With HSE06-D3//r2SCAN+rVV10, we obtain for the NF3/β-Si3N4(0001) adsorption system, bare surface (coverage 0.67 × 10¹⁴ cm⁻², molecular state) (remark: not checked against measurements; the surface is metastable, as it has a lower form; at best metastable, as a reacted form is lower in r2SCAN+rVV10) an adsorbate binding energy E_b (more negative = stronger binding) of -0.58 eV.
Calculations on monoclinic HfO2, space group P21/c, doped with gadolinium (6.25% of cation sites) and containing 1.56% compensating oxygen vacancies (epitaxially strained to the (111) plane of the polar phase at +1% biaxial strain, in its own lowest-energy orientation, single Hf30Gd2O63 SQS) with r2SCAN meta-GGA (remark: not checked against measurements; the monoclinic phase is strongly distorted) yield a total energy relative to the ferroelectric orthorhombic (Pca2_1) film of 30.3 meV per formula unit.
Calculations on the reaction O-Mn(iPr-amd)* + NH3 → O-Mn(NH2)* + HiPr-amd (co-reactant's ligand exchange; following O-H* + Mn(iPr-amd)2 → O-Mn(iPr-amd)* + HiPr-amd; the grafted Mn is bonded to one O and one OH of the surface; iPr-amd = N,N'-diisopropylacetamidinato) on α-cristobalite SiO2(101) with single silanols (one OH per surface Si) at 4.9 per nm² (1.63 nm² slab cell) with transition-state theory on RPBE//r2SCAN+rVV10 (remark: r2SCAN+rVV10 missed its lab check on barriers; a barrierless path may exist) yield a log10 of the gas-surface reaction rate in s⁻¹ per free site at a reactant gas pressure of 1 Torr and 100 °C of -3.3, a log10 of the gas-surface reaction rate in s⁻¹ per free site at a reactant gas pressure of 1 Torr and 200 °C of -2.2, a log10 of the gas-surface reaction rate in s⁻¹ per free site at a reactant gas pressure of 1 Torr and 300 °C of -1.5, a log10 of the gas-surface reaction rate in s⁻¹ per free site at a reactant gas pressure of 1 Torr and 400 °C of -0.9, a log₁₀ of the first-order rate constant for reaction from the adsorbed state, in s⁻¹, at 100 °C of 0.8 and a log₁₀ of the first-order rate constant for reaction from the adsorbed state, in s⁻¹, at 200 °C of 3.2.
Calculations on Sc on Al's site next to interstitial H in wurtzite AlN (P63mc) (net spin 1 μB at charge 0 and 0 μB at charge -1) with HISS (remark: one charge is never the lowest (negative U)) yield a mass-weighted structural difference ΔQ = (Σ m_i ΔR_i²)^½ between charge states 0 and -1 of 1.49 amu^½ Å and a max. atomic displacement, 0/-1 of 0.29 Å.
With ωB97X-D3(BJ), we obtain for the gas-phase silylation Co(tmeda)Cl2 + SiH2Cl2 → Co(SiHCl2)(tmeda)Cl + HCl (tmeda: tetramethylethylenediamine) an activation entropy at 298 K and 1 bar from separated reactants, quartet path of -181.4 J/(mol K) and a ZPE contribution to the activation enthalpy ΔH‡ from separated reactants, quartet path of -5.2 kJ mol⁻¹.
With HSE06 hybrid DFT, we obtain for the Ta_{Hf}-Mg_{Hf} complex in monoclinic hafnium oxide (P21/c, No. 14) (charge 0, spin 1/2, about C1 symmetry, nucleus: Hf with 7 O at 2.03 to 2.21 Å, 2.17 Å from the atom with the most spin) (remark: this charge is never the stable one) a Voronoi spin population of the atom of -0.012 electrons, a l = 0 projected spin population in the atom's PAW sphere of -0.001 electrons, a spin-up minus spin-down p occupation in the atom's PAW sphere of -0.001 electrons and a d contribution to the site's PAW-sphere spin magnetisation of -0.012 electrons.
Calculations on a surface Zn atom (bonded to 3 O, and to Cl of the adsorbate; 1.6 Å below the adsorbate-free surface's top heavy atom) beside reacted SiMe3Cl (split into C3H10OSi (with OH from the slab, with no bond to the surface) and Cl (on Zn)) on hydroxylated wurtzite ZnO(10-10), with 3.0 terminal OH, 3.0 bridging OH and 3.0 H2O per nm² (coverage 0.75 per nm²) with HSE06 ΔSCF on r2SCAN+rVV10 geometries (remark: its lab check passed, but had no case like this; other products may be lower) yield a Zn 2p3/2 BE shift from the substrate signal of 0.60 eV.
Calculations on the C_{i}-Mg_{Si} complex in 4H-silicon carbide (P63mc, No. 186) (4H polytype, charge +1, spin 1/2, on the quasi-cubic site of Si, about Cs symmetry, nucleus: Mg with 5 C at 1.89 to 2.11 Å and 3 Si at 2.32 to 2.55 Å, part of the defect, 1.91 Å from the atom with the most spin) with HSE06 hybrid DFT (remark: the isotropic part lacks core polarization) yield a smallest-magnitude principal value of the ²⁵Mg hyperfine tensor of -1.56 MHz, a principal value of A(²⁵Mg) with the second-largest magnitude of -1.61 MHz and a largest-magnitude principal value of the ²⁵Mg hyperfine tensor of -6.46 MHz.
With HISS, we obtain for near-interfacial nitrogen vacancy in the Si3N4/GaN(1-100) system (1.6 Å into the GaN from interface 2, at a site bonded to 4 Ga, Fermi level at the VBM of GaN, against N2 molecules) (remark: one site in one model; not converged with the cell's size; not checked against measurements) an E_form(q = +3) of -1.61 eV.
With rev-vdW-DF2, we obtain for the splitting of surface-bound WOF4 into adsorbed WOF3 and one fluorine adatom on the silicon-terminated (112) face of tetragonal WSi2 precovered with 5.6 iodine atoms per square nanometer (simulation cell of 1.24 nm² in the surface plane) (remark: this method missed its lab check on clean surfaces' barriers; the layer has a lower arrangement that the search missed; the surface itself rearranges; the layer rearranges into a higher form than its reference, and a lower one may exist; may include a further rebuilding of the surface) an E_TS − E(gas-phase reactant) of 0.67 eV.
Calculations on AlF3 adsorbed on the Al-terminated NiAl(100) surface with rev-vdW-DF2 yield a shortest bond between an Al atom of the adsorbate and an Al atom of the surface of 2.79 Å, a shortest adsorbate-to-substrate F–Al bond distance of 1.84 Å and a maximum Al–F bond distance in the adsorbate of 1.87 Å.
Calculations on gaseous MoCpH(CO) (name: carbonyl(cyclopentadienyl)hydridomolybdenum) with binary-encounter-Bethe (BEB) theory on G0W0 levels//ωB97X-D3(BJ) (remark: not checked against measurements) yield a maximum total electron ionization cross section σ_max of 22.9 Å² and an electron energy at the ionization cross section maximum of 70 eV.
With r2SCAN meta-GGA, we obtain for the Si_{Ga}-Ca_{Ga} complex in α-gallium nitride (M_tot = 1 μ_B at q = +1, M_tot = 0 μ_B at q = 0) (remark: one charge would lose its carrier to a band; such energies were too low in their lab check) a vertical PL energy, conduction band electron captured by the defect at q = +1 of 2.23 eV and a Franck-Condon photoionization energy for hole release from charge +1 of 0.13 eV.
Calculations on the Te_{Si}-As_{Si} complex in diamond cubic silicon (Fd-3m, No. 227) (ground-state configuration in each charge state) with r2SCAN meta-GGA (remark: the pair may not be bound; one charge would lose its carrier to a band) yield a (1+/2+) double donor level above the valence band of -0.13 eV, a d(E_T − E_V)/dp, +2/+1 level of -13 meV/GPa and a linear pressure coefficient of E_CBM − ε(+2/+1) of -4 meV/GPa.
Calculations on a Ga vacancy with added 2 H near the interface of Al2SiO5 on GaN(0001) (3.5 Å into the GaN from interface 1, the Ga face, (0001), of GaN against Al2SiO5) with r2SCAN meta-GGA (remark: one site in one model; the defect moves or rebonds away from this site; includes a wider rearrangement of the stack; not checked against measurements) yield a binding energy relative to 2 free H atoms (positive if bound), Fermi level at mid-gap of GaN of 9.19 eV.
Calculations on the aqueous cleavage of the Si-C bond of SiF3-CH2OH (a cluster model of a low-k film, as made or after a plasma) by F⁻ (3 further explicit waters, etchant at 1 mol/L, associative path) with DLPNO-CCSD(T)/CBS//B3LYP-D4 plus ωB97M-V/SMD solvation (remark: this method missed its lab check; the change with temperature is unreliable) yield a decadic logarithm of the Eyring–Polanyi rate per bond in s⁻¹ at 80 °C with etchant at 1 mol dm⁻³ of -7.1.